PBEsol gives O₆Te₂Ti [P2₁/c, No. 14] a theoretical smallest direct gap of 2.965 eV.